First-principles data

r2SCAN gives Y4AuO4(PO4)3 in P1 a cell volume per atom of 11.9 Å^3/atom.
r2SCAN+rVV10 gives Sc4Se5S in C2/m a cell volume per atom of 23.4 Å^3/atom.